DFT results

Q: What does anisotropic Eliashberg theory in r2SCAN give for the titanium indium nitride Ti₂InN (P6₃/mmc)?
A: The superconducting temperature by anisotropic Eliashberg theory in r2SCAN, with any correction for spin-orbit coupling is 1.9 K.